Simulation summary

| formula | system | functional | remark | Fermi contact hyperfine constant of ⁷⁵As [MHz] | ⁷⁵As anisotropic HFCC (A∥ − A_iso)/2 [MHz] |
|---|---|---|---|---|---|
| zinc blende GaAs | defect pair of the gallium vacancy and a substitutional oxygen impurity at the arsenic site, charge 0, spin 1, about Cs symmetry, nucleus: As with 4 Ga at 2.45 to 2.48 Å, 4.11 Å from the atom with the most spin, mean of 2 alike | HSE06 | the isotropic part lacks core polarization; in a test radical the isotropic part was over 25% off the all-electron value | 8.18 | 8.50 |